Simulation summary

With LDA, we obtain for chalcopyrite Ga2AsP [I-42d] an atomic volume of 21 A^3/atom.